r2SCAN+rVV10 run on NH2/H-terminated AlN(10-10) (one NH2 on each surface Al, one H on each surface N), band of the Al-N stretch of NH2 bonded to Al (mixed with the rock of NH2 bonded to Al; motion of the slab's own bonds; 5 modes per cell) at the reacting site after the step N-H* + MoO2Cl2 → N-MoO2Cl* + HCl, 0.9 nm² cell (remark: the product may have lower forms) finished: mean length of the bonds involved in the stretch = 1.822 Å, Cartesian interatomic force constant along the bond = 16.0 eV/Å², portion of the band attributable to the stated motion = 63 %
ωB97M-V//r2SCAN+rVV10 run on LiF(100), ligand transfer F* + BF2Cl → Cl* + BF3, which hands Cl to a top Li atom (originally bonded to 5 F), 1.18 nm² cell (remark: not checked against measurements) finished: adsorption energy of the reactant in the initial state, negative when bound = -0.93 eV, energy of reaction from the isolated reactants to the adsorbed products, without desorption = 0.35 eV, reaction energy with the surface in its lowest-energy configuration found, separated reactants to separated products = -0.39 eV
HSE run on a Si dangling bond (backed by three C) with added SH near the interface of SiO2 on the polar faces of 4H-SiC (model 3), 0.7 Å into the 4H-SiC from interface 1, the Si face, (0001), of 4H-SiC against SiO2 (remark: one site in one model; one charge is only metastable; a lower structure may be missing; the passivant also bonds to other atoms; its rebonding leaves an atom further out short of a bond; its depth differs with its charge; this method missed its lab check) finished: thermodynamic charge-state transition energy (+2/0) measured from the valence band top of 4H-SiC = -0.27 eV
HSE06 on r2SCAN geometries run on amorphous In-Ga-Zn oxide (In:Ga:Zn = 1:1:2), Zn atom (bonded to 4 O; 2.95 Å from the defect) at an O vacancy (charge +2; the missing O was bonded to 1 Ga and 3 Zn; nearest metals Zn at 2.1 Å, Zn at 2.3 Å, Ga at 2.9 Å, Zn at 2.9 Å and Zn at 3.4 Å) (remark: such values missed their lab check; a learned potential made the glass; the sign means little, as η is near 1) finished: ⁶⁷Zn C_Q = -28.4 MHz
PBEsol on HSE06 geometries run on quartz (O2Si) (space group P3221), arsenic–tin defect pair (AsSi–SnSi), charge 0, spin 1/2, about C1 symmetry, nucleus: Si with 4 O at 1.61 to 1.62 Å, 3.15 Å from the atom with the most spin (remark: this charge is never the stable one; the isotropic part lacks core polarization) finished: isotropic ²⁹Si hyperfine parameter A_iso = -22.0 MHz, anisotropic ²⁹Si hyperfine constant b (A∥ = a + 2b) = -2.94 MHz
r²SCAN run on AlCo (space group Pm-3m), V_Co–Br complex (remark: not checked against measurements; run without spin, though r2SCAN would give the crystal moments; the small cell strains the interstitial, raising its energy) finished: log₁₀ cv for 50% Br trapping at 100 °C (cv in vacancies per host atom) = -72.9, log₁₀ cv for 50% Br trapping at 400 °C (cv in vacancies per host atom) = -40.4, log₁₀ cv for 50% Br trapping at 800 °C (cv in vacancies per host atom) = -25.4
r2SCAN-D4/SMD//B3LYP-D4 run on neutral aqueous hydrolysis of the Si–O linkage in a Si(OH)3-OSi(NH2)3 cluster representing silicon oxynitride, 3 further explicit waters, in pure water, associative path (remark: this method missed its lab check) finished: activation free energy at 25 °C (largest rise from the reactants or any earlier minimum) = 67.9 kJ/mol, log10 k (Eyring, per bond, k in s⁻¹, 25 °C, pure water) = 0.9
r²SCAN run on Si substituted for Mo at the coincidence heterointerface between (110)-oriented tetragonal MoSi2 and (0001)-oriented β-Si3N4, one antisite atom per 0.53 nm², matched at 3:1 surface cells, rotated by 29.9°, Si3N4 strained by 3.1% and 2.8% (remark: not checked against measurements; an idealized interface, with no sites tried inside the Si3N4; the two sides sheared, so it depends on the coverage) finished: segregation energy at the most stable site, relative to a substitutional site in bulk MoSi2 (negative = favorable segregation) = -4.42 eV
r²SCAN run on monoclinic O2Zr (space group P21/c), technetium at the zirconium position (TcZr), net spin 1 μB at charge -2 and 2 μB at charge -3 (remark: the spin is unsure; a lower electronic state was found; one charge is never the lowest (negative U); one vibration describes it poorly; one charge would lose its carrier to a band; from an extrapolated curve; such barriers missed their lab check, and real ones can be far lower) finished: Marcus electron-capture barrier, q = -2 = 0.51 eV
r2SCAN+rVV10 run on single F atom on free-standing graphene, divacancy with 4 rim C → O substitutions (remark: r2SCAN+rVV10 missed the one such barrier measured; the atom probably desorbs more easily than it passes) finished: barrier height for translocation through the sheet starting from where it lands = 4.40 eV
BEEF-vdW on rev-vdW-DF2 geometries run on bare CoSi2(111), ending in a Si-Co-Si trilayer, ordered monolayer of the amine C8H19N (R-NH2 → RNH2*, R = octyl) (remark: not checked against measurements; a small difference, which magnifies errors; at one density or more, not every molecule is bonded to the surface) finished: reaction energy per additional molecule as coverage goes from 3.28 to 4.10 nm⁻² (negative if favourable) = -0.9 eV, reaction energy per additional molecule as coverage goes from 4.10 to 5.47 nm⁻² (negative if favourable) = 2.4 eV
rev-vdW-DF2 run on dissociation of Ti(CH3CH(CH3)OH)(NH2)* into Ti(NH2)* and CH3CH(CH3)OH* on N/Ti-terminated TiN(100) (remark: this method missed its lab check; only an estimate, as no saddle converged) finished: energy barrier for the surface reaction from the adsorbed initial state = 0.52 eV
r2SCAN on HSE06 geometries run on zircon-type O4SiZr, aluminum–vacancy defect pair (AlSi–VO), charge 0, spin 1/2, about Cs symmetry, nucleus: Zr with 8 O at 2.12 to 2.28 Å, 3.63 Å from the atom with the most spin (remark: the isotropic part is numerically unsure by about 3 MHz; the isotropic part lacks core polarization; in a test radical the isotropic part was over 25% off the all-electron value) finished: ⁹¹Zr isotropic hyperfine coupling constant = -13.3 MHz
rev-vdW-DF2 with HSE06 band edges run on BiSbTe3 (space group P2/m), ruthenium at an interstitial site (Ru_i), an ordered alloy, with the pure elements as reservoirs (remark: an unsure finite-size correction; a lower state may be missing; not checked against measurements) finished: formation energy for EF in the middle of the band gap = 1.59 eV, most stable charge state with the Fermi level at midgap = 1 e
optB88-vdW//rev-vdW-DF2 run on dissociation of adsorbed CH3CH2C into adsorbed CH3CHC and H on Rh(100) (remark: the same calculation in rev-vdW-DF2 missed its lab check) finished: energy barrier for the surface reaction from the adsorbed initial state = 0.67 eV
r2SCAN+rVV10 run on Ge(111), with one H on each top Ge atom, etch step (*Ge)2Ge(OH)2 + H2O(g) → (*Ge)Ge(OH)3 + *GeH (H2O breaking the Ge-Ge back bond; once the site has reacted with 1 H2O), 1.25 nm² cell finished: Ge-O distance at the transition state (a bond that the reaction forms) = 1.89 Å, Ge-H distance at the transition state (a bond that the reaction forms) = 1.78 Å, scissile O–H bond length in the transition structure = 1.21 Å, scissile Ge–Ge bond length in the transition-state geometry = 3.80 Å, TS imaginary frequency (lower bound) = 694 cm⁻¹